* CHCHCHCHC* → CHCHCHC* + CH* on Si-terminated C54-TiSi2(111): harmonic transition-state theory on r2SCAN+rVV10//rev-vdW-DF2 (remark: the same calculation in rev-vdW-DF2 missed its lab check on barriers; the surface itself rearranges) log10 of the rate constant of the forward reaction in s⁻¹ at 200 °C -0.2, log10 of the rate constant of the forward reaction in s⁻¹ at 300 °C 2.0, log10 of the rate constant of the forward reaction in s⁻¹ at 400 °C 3.6, log10 of the reverse rate constant in s⁻¹ at 300 °C, per site at unit coverages 2.9
* OH-terminated amorphous Al2O3 (7.2 OH nm⁻²), F atom (bonded to Mo, and to Al of the surface) of intact adsorbed MoF6, coverage 0.90 × 10¹⁴ cm⁻²: PBEsol ΔSCF on r2SCAN+rVV10 geometries (remark: not checked against measurements; one small patch, and a learned potential made the glass; the surface is metastable, as it has a lower form; includes a rearrangement of the slab; at best metastable, as a reacted form is lower; a bond of the surface opens) chemical shift ΔE_b of the fluorine 1s binding energy relative to fluorine bonded to molybdenum in MoF6 vapour -2.76 eV
* the gas-phase dissociative electron attachment e⁻ + PdI → Pd + I⁻: r2SCAN-D4//ωB97X-D3(BJ) (remark: not checked against measurements; includes a large, rough spin-orbit shift) thermochemical onset at 0 K -0.58 eV
* layered hexagonal Al0.83Sc0.17N alloyed with In (4.17% of the cation sublattice), flat layers imposed, zero stress, one Al38Sc8In2N48 special quasirandom structure (SQS): r2SCAN+rVV10 average QTAIM atomic charge of Al 2.52 e, average QTAIM atomic charge of In 1.66 e, average QTAIM atomic charge of Sc 1.88 e, average QTAIM atomic charge of N -2.38 e
* reaction MoCl5(g) + Si2Cl6(g) + 11/2 H2(g) → MoSi2(s) + 11 HCl(g): r2SCAN+rVV10//rev-vdW-DF2 (remark: this method missed its lab check, putting depositions too far uphill) ΔE_elec of reaction 3.85 eV, Gibbs reaction energy at 200 °C, all gases at 1 bar each 1.44 eV, Gibbs reaction energy at 300 °C, all gases at 1 bar each 0.94 eV, Gibbs reaction energy at 400 °C, all gases at 1 bar each 0.45 eV
* zinc-blende GeSi (F-43m), Se on Ge's site, ordered model, charge +1, 1 unpaired electron, no free-carrier scattering: r2SCAN + T-matrix and Boltzmann transport (remark: this method missed its lab check on dopants that give free carriers; leaves out scattering by the defect's spin or reorientation; the real, disordered material conducts heat much less well) number density of defects degrading the 300 K lattice thermal conductivity by 10% 1.5e+18 cm⁻³, number density of defects degrading the 300 K lattice thermal conductivity by 50% 2.9e+19 cm⁻³
* alpha-quartz silicon(IV) oxide, Al–N defect pair (AlSi–NO), charge +1, spin 1/2, about C1 symmetry, nucleus: Si with 4 O at 1.59 to 1.65 Å, 4.19 Å from the atom with the most spin: DD-PBE0 on HSE06 geometries Voronoi spin population of the atom 0.001 electrons
* clean Ru(0001), reaction HfCp(NMe2)3 → C11H22HfN3* + H* (by C-H scission; HfCp(NMe2)3 = (cyclopentadienyl)tris(dimethylamido)hafnium) at a full inhibitor layer of butanoic acid (bound by nPrCOOH → C4H7O2* + ½ H2; 6.3 per nm²), cell footprint 1.57 nm², gas pressure set to 10 Pa: transition-state theory on r2SCAN+rVV10 (remark: not checked against measurements; a surface atom is drawn up, over an unknown barrier; from a constrained structure, not a true saddle; with estimated vibrations) log10(A / s⁻¹) for the reaction from the adsorbed state at 250 °C 8.4, base-10 logarithm of the unimolecular rate constant from the adsorbed state in s⁻¹ at 250 °C -69.0
* gas-phase ligand exchange Cu(iPr-amd) + Al(CH3)3 → Cu(CH3) + Al(iPr-amd)(CH3)2, iPr-amd: N,N'-diisopropylacetamidinate: ωB97M-V//ωB97X-D3(BJ) κ_Eck at 100 °C for the highest-lying TS 1, κ_Eck at 200 °C for the highest-lying TS 1, κ_Eck at 300 °C for the highest-lying TS 1, κ_Eck at 400 °C for the highest-lying TS 1
* gas-phase dissociation GaMe(NCO) → GaMe + NCO: ωB97M-V//ωB97X-D3(BJ) (remark: not checked against measurements) bond dissociation energy (BDE) at 0 K 2.80 eV
* glassy InGaZnO4, Ga atom (neighbours O at 1.90, 1.94, 2.02 and 2.15 Å; H at 1.56 Å; nearest metal Ga at 2.95 Å; 1.56 Å from the defect) at an O vacancy holding one H (charge -1; as H on metal; the missing O was bonded to 2 Ga and 1 Zn; nearest metals Ga at 1.9 Å, Zn at 2.5 Å, Ga at 2.9 Å, Ga at 3.1 Å and In at 3.6 Å): LAK ΔSCF on r2SCAN geometries (remark: not checked against measurements; a learned potential made the glass; metals trap two of the electrons, and in HSE06 such forms are almost never as stable as charge +1; includes a lasting rearrangement of the glass; without the cell's charged background, about 0.2 eV higher per unit of positive charge) Ga 2p core-level binding energy shift relative to the Ga average in the defect-free film -0.17 eV
* Ba-doped polar orthorhombic ZrO2 (Pca2₁) with Ba on 3.12% of cation sites and charge-compensating vacancies on 1.56% of O sites, (001) film, +1% biaxial strain, one Zr31BaO63 SQS: HSE06 on r2SCAN+rVV10 geometries (remark: not checked against measurements) calculated energy band gap (counting any defect levels) 5.2 eV
* NHNH adsorbed on Mo(110): detailed balance with unit sticking on rev-vdW-DF2 (remark: this method missed its lab check on binding energies) log10(k_d/s⁻¹) for desorption at 200 °C -21.5, log10(k_d/s⁻¹) for desorption at 300 °C -14.7, log10(k_d/s⁻¹) for desorption at 400 °C -10.0
* gas-phase ion-pair formation e⁻ + InMe3 → InMe2⁺ + CH3⁻ + e⁻: CCSD(T)//ωB97X-D3(BJ) (remark: not checked against measurements) thermochemical onset at 0 K 8.51 eV
* orthorhombic (Pca2_1) Hf0.5Zr0.5O2(001) ferroelectric capacitor with Hf-terminated HfN(111) electrodes at zero bias, t_FE = 8 cation layers, ordered cations, B1-HfN strained to the FE lattice, abrupt monodomain model, P vs. cubic fluorite: r2SCAN+rVV10 (remark: not checked against measurements; the electrode is strained by up to 5.3%; the film became distorted at an interface) through-thickness electric field in the film (positive along P, negative against it) -1.9 MV/cm
* polar orthorhombic (Pca21) Hf0.5Zr0.5O2 with Ga on 6.25% of the cation sites and compensating vacancies on 1.56% of the O sites, (111) film at 0% biaxial strain, one quasi-random Hf15Zr15Ga2O63 cell, single domain, axis 1 the long one and 3 along the polarization as counted from fluorite: LDA (remark: not checked against measurements) e33 piezoelectric coefficient -1.29 C m⁻², e31 piezoelectric coefficient -0.76 C m⁻², e32 piezoelectric coefficient -1.42 C m⁻², e15 piezoelectric coefficient -0.11 C m⁻², e24 piezoelectric coefficient 0.99 C m⁻²
* tetragonal polymorph of ZrO2 (P42/nmc), epitaxially strained to the (001) plane of the polar phase at +2% biaxial strain, in its own lowest-energy orientation: r2SCAN+rVV10 (remark: the tetragonal cell is distorted, and is tetragonal only on average) mean Z* of Zr 5.21 e, mean Z* of O -2.61 e
* amorphous MoO3 slab with a surface OH density of 4.1 per nm², modeling the native oxide on molybdenum, full inhibitor layer of (dimethylamino)trimethylsilane (bound by SiMe3(NMe2) + H* → SiC3H9* + C2H7N), in-plane cell area 1.46 nm², areal density of 2.7 molecules/nm²: ωB97M-V//r2SCAN+rVV10 (remark: r2SCAN+rVV10 missed its lab check on layers' densities and losses; one patch of a glass that a learned potential made) average ΔE of reaction per molecule -0.85 eV, reaction energy for refilling the vacancy left by the most weakly bound molecule -0.51 eV
* gallium mononitride, Ca-on-Ga substitution (CaGa): r2SCAN unpaired electron number in the q = 0 state 1, unpaired electron number in the q = -1 state 0.0
* *CH3CHCH2 → *CH2CHCH2 + *H over Co(0001): harmonic transition-state theory on optB88-vdW//rev-vdW-DF2 (remark: the same calculation in rev-vdW-DF2 missed its lab check on barriers) log10 of the rate constant of the forward reaction in s⁻¹ at 200 °C 7.7, log10 of the rate constant of the forward reaction in s⁻¹ at 300 °C 8.7, log10 of the rate constant of the forward reaction in s⁻¹ at 400 °C 9.3, log10 of the reverse rate constant in s⁻¹ at 300 °C, per site at unit coverages 6.2, common logarithm of the reaction probability per molecule striking the surface from the gas at 300 °C -0.2
* unsupported 4-cation-layer (010) slab cleaved from ferroelectric o-HfO2 (Pca21), bulk P along [001], 2 surface oxygen per face per 26 Å² cell replaced, each by 2 fluorine atoms: one-shot HSE06 on r2SCAN+rVV10 orbitals and geometries (remark: not checked against measurements; it may have no barrier to the lower form; only metastable; the k-mesh can miss a band edge) χ (from bulk CBM, face with higher E_vac) 4.58 eV, bulk-referenced electron affinity (lower-vacuum-level side) 2.27 eV
* clean Cu(111), surface Cu atom (bonded to 9 Cu, and to Zr of the adsorbate; 0.3 Å below the adsorbate-free surface's top heavy atom) beside intact adsorbed ZrCl4, coverage 1.14 × 10¹⁴ cm⁻²: PBEsol ΔSCF on r2SCAN+rVV10 geometries (remark: its lab check passed, but had no case like this) Cu 2p3/2 core-level binding energy relative to E_F (calibrated against one experimental peak) 933.32 eV, copper 2p3/2 core-electron binding energy shift (ΔCEBE) from the same level in the substrate 0.51 eV
* W5Si3 (I4/mcm), interstitial Si: PBEsol (remark: the same calculation in r2SCAN missed its lab check on diffusion in compounds) migration barrier perpendicular to the c axis 1.36 eV, Q⊥c (formation plus migration), stoichiometric crystal at 300 °C 6.58 eV, migration barrier along c 0.07 eV, activation enthalpy for diffusion parallel to c, ΔH_f + ΔH_m, at stoichiometry and 300 °C 5.29 eV
* 2×1-reconstructed Si(001) with all other surface sites terminated by H, reaction AlCl3(g) → AlCl2* + Cl* (dissociative adsorption) at the two atoms of one dimer (bare Si and bare Si), periodic cell with a 2.36 nm² cross section: r2SCAN+rVV10 (remark: the saddle may be that of another motion) change in outward dipole moment per cell from the initial surface to the transition state -0.32 e Å, q_Hirshfeld(reacting Al) at the TS 0.38 e, q_Hirshfeld(reacting Cl) at the TS -0.11 e